Al3Sc (Pm-3m), free-standing 1.89 nm thick (111) film, 8 atomic layers, with 3.5 F atoms/nm² adsorbed in an ordered layer on the top face, 300 K, current along [10-1] by DFT (r2SCAN) (remark: not checked against measurements) -> ballistic conductance per width (Fermi level shifted by -0.2 eV) 9.26 G₀/nm, ballistic conductance per width (Fermi level shifted by -0.1 eV) 8.30 G₀/nm, ballistic conductance per width (Fermi level shifted by +0.1 eV) 8.39 G₀/nm, ballistic conductance per width (Fermi level shifted by +0.2 eV) 8.53 G₀/nm
Ir (Fm-3m), free-standing 1.11 nm thick (111) film, 5 atomic layers, with 7.8 Cl atoms/nm² adsorbed in an ordered layer on the top face, 300 K, current along [10-1] by PBEsol + non-self-consistent spin-orbit coupling on rescaled r2SCAN geometries (remark: not checked against measurements; the adsorbed atoms are so close that they probably repel and overlap) -> ballistic conductance per width (Fermi level shifted by -0.2 eV) 19.2 G₀/nm, ballistic conductance per width (Fermi level shifted by -0.1 eV) 19.4 G₀/nm, ballistic conductance per width (Fermi level shifted by +0.1 eV) 18.4 G₀/nm, ballistic conductance per width (Fermi level shifted by +0.2 eV) 18.3 G₀/nm
Nb (Im-3m), free-standing 0.94 nm thick (110) film, 4 atomic layers, 300 K, current along [001] by DFT (r2SCAN) (remark: not checked against measurements) -> ballistic conductance per width (Fermi level shifted by -0.2 eV) 21.8 G₀/nm, ballistic conductance per width (Fermi level shifted by -0.1 eV) 21.0 G₀/nm, ballistic conductance per width (Fermi level shifted by +0.1 eV) 18.8 G₀/nm, ballistic conductance per width (Fermi level shifted by +0.2 eV) 17.5 G₀/nm
WC (P-6m2, #187), isolated 0.71 nm thick (0001) slab, conduction along [11-20] at 300 K, 5 layers of atoms, each face ending in tungsten by PBEsol + non-self-consistent spin-orbit coupling on rescaled r2SCAN geometries (remark: not checked against measurements) -> ballistic conductance per width (Fermi level shifted by -0.2 eV) 5.88 G₀/nm, ballistic conductance per width (Fermi level shifted by -0.1 eV) 6.04 G₀/nm, ballistic conductance per width (Fermi level shifted by +0.1 eV) 5.89 G₀/nm, ballistic conductance per width (Fermi level shifted by +0.2 eV) 5.43 G₀/nm
TiN (Fm-3m, #225), isolated 0.64 nm thick (100) slab, 3 atomic layers thick, top surface covered by an ordered oxygen overlayer at 5.6 atoms nm⁻², T = 300 K, current ∥ [001] by PBEsol on rescaled r2SCAN geometries (remark: not checked against measurements; partly reconstructed from the ideal cut) -> ballistic conductance per width 5.94 G₀/nm, ballistic conductance per cross-sectional area 0.729 ×10¹⁵ S/m², ratio to the bulk's ballistic conductance per area 0.644, ratio to the bulk's conductivity (at the same constant relaxation time) 0.498, ratio to the clean film's ballistic conductance (along the same crystal direction) 0.673
Ru2Si (Pnma, #62), isolated 0.99 nm thick (001) slab, atomic layers: 16, termination: Si on Ru (both faces), unrelaxed first interlayer spacing: 0.24 Å, temperature: 300 K, current direction: [010] by PBEsol on rescaled r2SCAN geometries (remark: not checked against measurements) -> ballistic conductance per width (Fermi level shifted by -0.2 eV) 9.82 G₀/nm, ballistic conductance per width (Fermi level shifted by -0.1 eV) 10.1 G₀/nm, ballistic conductance per width (Fermi level shifted by +0.1 eV) 8.67 G₀/nm, ballistic conductance per width (Fermi level shifted by +0.2 eV) 9.43 G₀/nm
CuAl2 (I4/mcm), free-standing 0.71 nm thick (110) film, 7 atomic layers, both faces Al-terminated and cut 0.77 Å above the next Cu layer, 300 K, current along [001] by PBEsol on rescaled r2SCAN geometries (remark: not checked against measurements) -> ballistic conductance per width 9.11 G₀/nm, ballistic conductance per cross-sectional area 0.996 ×10¹⁵ S/m², ratio to the bulk's ballistic conductance per area 0.871, ratio to the bulk's conductivity (at the same constant relaxation time) 0.720
Ru (P6_3/mmc, #194), isolated 0.64 nm thick (0001) slab, 3 atomic layers thick, top surface covered by an ordered oxygen overlayer at 7.9 atoms nm⁻², T = 300 K, current ∥ [1-100] by PBEsol on rescaled r2SCAN geometries (remark: not checked against measurements) -> ballistic conductance per width (Fermi level shifted by -0.2 eV) 11.3 G₀/nm, ballistic conductance per width (Fermi level shifted by -0.1 eV) 11.3 G₀/nm, ballistic conductance per width (Fermi level shifted by +0.1 eV) 11.4 G₀/nm, ballistic conductance per width (Fermi level shifted by +0.2 eV) 10.3 G₀/nm
TaN (P-6m2, #187), isolated 1.17 nm thick (11-20) slab, conduction along [0001] at 300 K, 8 atomic planes thick by DFT (r2SCAN) (remark: not checked against measurements; magnetic here, unlike the bulk, perhaps spuriously; functionals differ widely on its moments; another spin state competes) -> ballistic conductance per width (Fermi level shifted by -0.2 eV) 5.12 G₀/nm, ballistic conductance per width (Fermi level shifted by -0.1 eV) 5.65 G₀/nm, ballistic conductance per width (Fermi level shifted by +0.1 eV) 5.80 G₀/nm, ballistic conductance per width (Fermi level shifted by +0.2 eV) 4.86 G₀/nm
Cu (Fm-3m, #225), isolated 1.86 nm thick (111) slab, 9 atomic layers thick, top surface covered by an ordered fluorine overlayer at 9 atoms nm⁻², T = 300 K, current ∥ [10-1] by RPBE on rescaled r2SCAN geometries (remark: not checked against measurements) -> ballistic conductance per width (Fermi level shifted by -0.2 eV) 20.5 G₀/nm, ballistic conductance per width (Fermi level shifted by -0.1 eV) 21.2 G₀/nm, ballistic conductance per width (Fermi level shifted by +0.1 eV) 19.8 G₀/nm, ballistic conductance per width (Fermi level shifted by +0.2 eV) 20.3 G₀/nm
NiAl (Pm-3m, #221), isolated 0.61 nm thick (110) slab, 3 atomic layers thick, top surface covered by an ordered nitrogen overlayer at 8.6 atoms nm⁻², T = 300 K, current ∥ [1-10] by PBEsol on rescaled r2SCAN geometries (remark: not checked against measurements) -> ballistic conductance per width (Fermi level shifted by -0.2 eV) 3.17 G₀/nm, ballistic conductance per width (Fermi level shifted by -0.1 eV) 3.26 G₀/nm, ballistic conductance per width (Fermi level shifted by +0.1 eV) 3.43 G₀/nm, ballistic conductance per width (Fermi level shifted by +0.2 eV) 2.55 G₀/nm
MoP (P-6m2, #187), isolated 1.75 nm thick (0001) slab, 11 atomic layers thick, Mo-terminated top and bottom, top side covered with 5.5 ordered N adatoms per nm², current in the [11-20] direction at 300 K by RPBE on rescaled r2SCAN geometries (remark: not checked against measurements) -> ballistic conductance per width (Fermi level shifted by -0.2 eV) 10.5 G₀/nm, ballistic conductance per width (Fermi level shifted by -0.1 eV) 10.3 G₀/nm, ballistic conductance per width (Fermi level shifted by +0.1 eV) 9.91 G₀/nm, ballistic conductance per width (Fermi level shifted by +0.2 eV) 9.47 G₀/nm